Computed values

When SrNiGa2 (Cmcm) is calculated with r²SCAN, the elastic shear modulus is 34.9 GPa, the elastic modulus is 88.4 GPa, the ν is 0.27, the crystal density is 5.91 g cm⁻³, the modulus of hydrostatic compression is 60.6 GPa and the elastic anisotropy (universal index) is 0.63.
When GePdTe (P2$_{1}$3) is calculated with r²SCAN, the d$_{NN}$(Pd–Ge) is 2.56 angstrom and the d$_{NN}$(Ge–Te) is 2.70 angstrom.
We ran r²SCAN on Hf4GaGe (I422) and found that its electronic density of states N(E$_{F}$) with SO coupling is 0.57 per eV per atom.
When YNi2Al5 (I4/mmm) is calculated with r²SCAN, the PDOS(E$_{F}$) of yttrium 4d orbitals per eV per atom of Y is 0.55, the PDOS(E$_{F}$) of nickel 3d orbitals per eV per atom of Ni is 0.42 and the PDOS(E$_{F}$) of aluminum 3p orbitals per eV per atom of Al is 0.21.
We ran r²SCAN on C$_{3}$N$_{6}$Y$_{2}$ (C2/m) and found that its Y 4d orbital occupancy per atom is 1.3, its DOS-weighted average of E − E$_{VBM}$ over occupied Y 4d states is -4.07 eV, its C 2p orbital occupancy per atom is 1.9, its DOS-weighted average of E − E$_{VBM}$ over occupied C 2p states is -5.04 eV, its N 2p orbital occupancy per atom is 3.9 and its DOS-weighted average of E − E$_{VBM}$ over occupied N 2p states is -3.57 eV.
When Bi$_{2}$La$_{5}$Si (Pnma) is calculated with r²SCAN+rVV10, the Si-site V$_{zz}$ is 1.57 ×10²¹ V/m², the EFG asymmetry (Si) is 0.22, the Bi-site V$_{zz}$ is -10.2 ×10²¹ V/m², the EFG asymmetry (Bi) is 0.54, the magnitude of e²qQ/h at the Bi site is 104 MHz and the frequency of the uppermost Bi NQR line is 17.0 MHz.
When MgSc$_{2}$Zn$_{2}$ (P4/mbm) is calculated with r²SCAN, the Sc-site V$_{zz}$ is 2.21 ×10²¹ V/m², the EFG asymmetry (Sc) is 0.62, the magnitude of e²qQ/h at the Sc site is 11.8 MHz, the frequency of the uppermost Sc NQR line is 2.42 MHz, the Mg-site V$_{zz}$ is 1.08 ×10²¹ V/m² and the EFG asymmetry (Mg) is 0.00.
When ordered Ta$_{0.5}$Nb$_{0.5}$ (Cmmm) is calculated with r²SCAN, the elastic stiffness C11 is 265 GPa, the elastic stiffness C12 is 151 GPa, the elastic stiffness C13 is 153 GPa, the elastic stiffness C22 is 254 GPa, the elastic stiffness C23 is 161 GPa and the elastic stiffness C33 is 252 GPa.
We ran r²SCAN+rVV10 shifted to the HSE06 gap on Br$_{3}$Er$_{2}$H$_{2}$I (P3m1) and found that its n$_{o}$(589 nm) is 2.26 and its refractive index for 589 nm light polarised parallel to the c-axis is 2.18.
When Br$_{12}$Cs$_{4}$Mn$_{3}$Sn (Im$\bar{3}$m) is calculated with r²SCAN+U+rVV10, the modulus of the Mn atomic spin moment with SO coupling is 4.50 μ_B.
When Rb2MoF7 (Pmn21) is calculated with r²SCAN+U, the electron density-of-states effective mass is 18 mₑ, the effective density of states in the conduction band at 300 K is 1.8e+21 cm⁻³, the energy difference from the first conduction band to the next with the same spin is 0.00 eV, the energy separation to the opposite-spin conduction band minimum is 0.63 eV, the effective mass (holes) is 22 mₑ and the m$_{dh}$* is 12 mₑ.
We ran r²SCAN on B$_{2}$C$_{2}$Er (P4/mbm) and found that its CIE L* is 61, its CIELAB a* (+ red, − green) is 17, its CIELAB b* (+ yellow, − blue) is 14 and its C*$_{ab}$ is 22.
When La2CuIn7 (P4mm) is calculated with r²SCAN, the cell volume per atom is 25.8 Å³/atom.
When Pd$_{2}$PtTe$_{4}$ (C2/m) is calculated with r²SCAN, the plasma energy ħω_p is 4.09 eV, the rms Fermi velocity ⟨v_F²⟩^(1/2) is 5.69 ×10⁵ m/s, the ρ$_{0λ}$ product is 17.8 ×10⁻¹⁶ Ω m², the minimum plasma frequency is 3.64 eV, the highest plasma frequency ω$_{p}$ in any direction is 4.81 eV and the product of bulk resistivity and mean free path (ρ$_{0λ}$) along the optimal axis is 13.6 ×10⁻¹⁶ Ω m².
When BiGa$_{2}$MgO$_{6}$ (C2/c) is calculated with r²SCAN, the Bi 6s orbital occupancy per atom is 1.5, the DOS-weighted average of E − E$_{VBM}$ over occupied Bi 6s states is -8.86 eV, the Bi 6p orbital occupancy per atom is 1.2, the DOS-weighted average of E − E$_{VBM}$ over occupied Bi 6p states is -4.69 eV, the Ga 4s orbital occupancy per atom is 0.5 and the DOS-weighted average of E − E$_{VBM}$ over occupied Ga 4s states is -6.28 eV.
When MgNd (Pm$\bar{3}$m) is calculated with r²SCAN, the λ at the reflectance dip is 400 nm and the reflectivity at the dip wavelength is 51 %.